Computed values

G0W0 with the Bethe-Salpeter equation (from r²SCAN) gives C10 F6 N2 Se1 (#4) an energy of the lowest-lying direct excitonic state at the G₀W₀+BSE level of 2.99 eV and a computed electron–hole binding energy counted in the optical gap E_opt of 1.12 eV.
DFT-r2SCAN gives the Mn3 Si1(30-31) surface (#194) a workfunction of 4.2 eV.
r²SCAN+rVV10 predicts that Bi1 Na1 O6 Tc2 (#31) has a bulk modulus of 189 GPa.
diffusion Monte Carlo on cohesion (with LDA's fixed nodes, against r²SCAN) gives NiAs-type BeSe a change in cohesive energy on going from DFT to diffusion QMC of -0.18 eV/atom.
r²SCAN+U predicts that Co1 O6 Sc2 Zr1 (#33) has an E_form of -3.3 eV/atom.
r²SCAN+U predicts that Al1 In1 Ni2 O5 (#63) has a V/N of 10 Å³/atom.
r²SCAN+rVV10 gives Na1 Sb1 Te2 (#166) a bulk modulus of 34 GPa.
PBEsol+DMFT at 600 K with a fixed double counting, paramagnetic predicts that Ca1 Rh3 Sc2 (#123) has a DMFT-calculated electronic gap of the paramagnet of 0.0 eV, a DFT+DMFT mass enhancement factor of 1.04, a Sommerfeld coefficient γ per formula unit from DMFT of 5.2 mJ/(mol K²), a largest equal-time local moment along one axis in DMFT of 1.16 μ_B and a largest dynamically screened local magnetic moment along a single axis in the paramagnetic phase (DMFT) of 0.00 μ_B.